{"compound": "AlN(10-10) with one NH₂ adsorbed at each top-layer Al site and one H at each top-layer N site", "system": "C atom (in C5H7O2, which has no bond to the surface; bonded to 3 H and C; one of 2 alike) of reacted acetylacetone (enol) (split into C5H7O2 (with no bond to the surface) and H (on N)), coverage 1.08 per nm²", "method": "r2SCAN ΔSCF on r2SCAN+rVV10 geometries", "remark": "its lab check passed, but had no case like this; other products may be lower", "C 1s core-level binding energy (CLBE, from the surface's pre-adsorption vacuum level, aligned to one measured peak) [eV]": 289.29}
{"compound": "GaP (F-43m) with Si on 3.12% of the P sites (7.7×10²⁰ cm⁻³)", "system": "periodic array of neutral dopants, at the undoped r2SCAN lattice", "method": "r2SCAN meta-GGA", "remark": "not checked against measurements", "SOC-induced change in E_VBM − EF (undoped host, rigid-band approximation, same hole concentration) [eV]": 0.026}
{"compound": "reaction Al(CH3CH(CH2)CH3)3Cl* + NiCl* → Al(CH3CH(CH2)CH3)2Cl* + Ni(CH3CH(CH2)CH3)Cl* on Al-terminated NiAl(100)", "method": "RPBE//rev-vdW-DF2", "remark": "this method puts whole depositions too far uphill", "reaction energy relative to isolated adsorbed species, without coadsorbate interactions [eV]": -0.63}
{"compound": "rhombohedral BaTiO₃", "system": "phosphorus substitutional on oxygen (PO)", "method": "HSE06 hybrid DFT", "remark": "an unsure finite-size correction; the host's gap is unsure; not checked against measurements", "(5+/7+) charge transition level above the VBM [eV]": 2.03, "(5+/7+) charge transition level below the CBM [eV]": 2.13}
{"compound": "CdTe (F-43m) with N on 6.25% of the Te sites (9.0×10²⁰ cm⁻³)", "system": "periodic array of neutral dopants, at the undoped r2SCAN+rVV10 lattice, no spin-orbit coupling", "method": "LAK on r2SCAN geometries", "remark": "not checked against measurements", "distance of EF below the VB edge (undoped host, equal number of holes, jellium countercharge) [eV]": 0.195}
{"compound": "AlP (F-43m) with S replacing 1.56% of the P atoms (3.8×10²⁰ cm⁻³)", "system": "periodic array of neutral dopants, at the undoped r2SCAN lattice, no spin-orbit coupling", "method": "HSE06 on r2SCAN geometries", "remark": "not checked against measurements", "band velocity renormalization v/v_undoped at the Fermi surface (corrected for Brillouin-zone folding)": 1.01, "spectral weight of the unfolded band at the Fermi surface [%]": 95, "fraction of the band's weight on sulfur at the Fermi surface [%]": 1.8, "projection of the pristine host band onto the atom the dopant replaces, at the Fermi surface [%]": 0.7}
{"compound": "pristine C54 TiSi₂(001)", "system": "C atom (bonded to 3 H and B, and to Ti of the surface; one of 2 alike) of intact adsorbed BMe3, coverage 0.64 per nm²", "method": "PBEsol ΔSCF on r2SCAN+rVV10 geometries", "remark": "not checked against measurements; the thin slab distorts; the surface is metastable, as it has a lower form; a bond of the surface opens", "core-level C 1s binding-energy shift (relative to C bonded to 3 H and B in gaseous BMe3, after adding the adsorbate-free surface's work function) [eV]": -1.79}
{"compound": "subsurface interstitial H under the Ti(0001) surface", "system": "1.9 H atoms/nm², most stable site 2.15 to 4.3 Å deep", "method": "r2SCAN+rVV10 on rescaled rev-vdW-DF2 geometries", "remark": "the same calculation in rev-vdW-DF2 missed its lab check on pure metals; magnetic, but relaxed without spin", "energy referenced to hydrogen adsorbed on the surface [eV]": 0.64}
{"compound": "Ge(100)-(2×1), with one I on each dimer atom", "system": "etch step (*Ge)2(*GeI)GeI + I2(g) → (*Ge)(*GeI)GeI2 + *GeI (I2 breaking the Ge-Ge back bond), 1.28 nm² cell", "method": "HSE06-D3(BJ)//r2SCAN+rVV10", "remark": "its k-points omit Γ, so the gap may be too wide", "calculated Eg of the thin slab before reaction, surface states included [eV]": 1.51, "HOMO level of the slab before the etch step (E_vac = 0) [eV]": -5.82, "energy of the lowest unoccupied state of the initial slab, referenced to vacuum [eV]": -4.31, "calculated thin-slab band gap including surface states with the products adsorbed [eV]": 1.34}
{"compound": "LiF", "space_group": "#225", "system": "in shear on (001) along [110], other stresses relaxed", "method": "r2SCAN meta-GGA", "d(Li–F) of the most stretched bond at shear strain γ = 17.5% [Å]": 2.084, "d(Li–F) of the most stretched bond at shear strain γ = 21% [Å]": 2.130, "d(Li–F) of the most stretched bond at shear strain γ = 23.3% [Å]": 2.172, "d(Li–F) of the most stretched bond at shear strain γ = 24.5% [Å]": 2.193, "d(Li–F) of the most stretched bond at shear strain γ = 26.2% [Å]": 2.228, "d(Li–F) of the most stretched bond at shear strain γ = 28% [Å]": 2.270}
{"compound": "W_3 adsorbed on pristine rutile TiO₂(110)", "system": "unreacted with the surface", "method": "rev-vdW-DF2", "remark": "the same calculation in r2SCAN+rVV10 missed its lab check; rests on an intact structure that is metastable against reacting with the surface; depends on the slab's thickness", "energy change on going from the flat-lying to the heaped or upright form [eV]": -0.08}
{"compound": "monoclinic ZrO₂", "space_group": "#14", "system": "complex of a gallium substitutional on zirconium and a nitrogen substitutional on oxygen (GaZr–NO), charge +4, at a 3-fold site of O, C1 symmetry, local vibrational mode: the 3rd highest of 3", "method": "r2SCAN meta-GGA", "remark": "the structure may be metastable in r2SCAN; may lie within the host's longitudinal optical band", "modal KE fraction (O neighbour, 1.23 Å from defect N)": 0.41, "modal KE fraction (O neighbour, 1.26 Å from defect N)": 0.37, "fractional contribution of the defect's nitrogen atom to the kinetic energy of the mode": 0.20}
{"compound": "the gas-phase ligand exchange TaH3Cp2 + Zn(C2H5)2 → TaH2(C2H5)Cp2 + ZnH(C2H5)", "method": "PBE0-D3(BJ)//ωB97X-D3(BJ)", "remark": "not checked against measurements; part of the path wasn't followed, so the barrier may be higher", "enthalpy of the singlet transition state relative to the separated reactants at 298 K [kJ/mol]": 84.2}
{"compound": "gaseous WS", "system": "name: tungsten monosulfide", "method": "G0W0@ωB97X-D3(BJ)//ωB97X-D3(BJ)", "remark": "not checked against measurements; a ground state's spin is unsure", "ionization energy of occupied level 1, counted from the highest, degenerate levels grouped [eV]": 7.0, "ionization energy of occupied level 2, counted from the highest, degenerate levels grouped [eV]": 8.3, "ionization energy of occupied level 3, counted from the highest, degenerate levels grouped [eV]": 8.6, "ionization energy of occupied level 4, counted from the highest, degenerate levels grouped [eV]": 10.8, "ionization energy of occupied level 5, counted from the highest, degenerate levels grouped [eV]": 10.9, "ionization energy of occupied level 6, counted from the highest, degenerate levels grouped [eV]": 11.8}
{"compound": "gaseous [GaI3]2", "system": "name: gallium triiodide dimer", "method": "G0W0@ωB97X-D3(BJ)//ωB97X-D3(BJ)", "remark": "not checked against measurements", "ionization energy of occupied level 14, counted from the highest, degenerate levels grouped [eV]": 21.2, "ionization energy of occupied level 15, counted from the highest, degenerate levels grouped [eV]": 21.4, "ionization energy of occupied level 16, counted from the highest, degenerate levels grouped [eV]": 21.8, "ionization energy of occupied level 17, counted from the highest, degenerate levels grouped [eV]": 22.7, "ionization energy of occupied level 18, counted from the highest, degenerate levels grouped [eV]": 27.5}
{"compound": "m-HfO₂", "system": "silver substitutional on hafnium (AgHf), charge -2, spin 1/2, about C1 symmetry, nucleus: O with 3 Hf at 2.13 to 2.19 Å and 1 Ag at 2.23 Å, 2.23 Å from the atom with the most spin", "method": "PBEsol on HSE06 geometries", "¹⁷O A_iso [MHz]": -42.6, "anisotropic part b of the ¹⁷O hyperfine interaction (A∥ = a_iso + 2b) [MHz]": -19.3, "¹⁷O nuclear quadrupole coupling e²Qq/h [MHz]": -1.75, "Voronoi atomic spin population ρ [electrons]": 0.121}